Computed values

| Compound | Symmetry | Theory | Calculated smallest valence-to-conduction band gap at the same k-point [eV] |
|---|---|---|---|
| InNbO4 | P2/c | r²SCAN+SOC | 3.884 |